First-principles data

formula; space group; theory; resistivity times mean free path along worst axis [×10⁻¹⁶ Ω m²]; spin polarisation of current [%]
FeNi14Si; P4/mmm; r2SCAN; 10.6; 67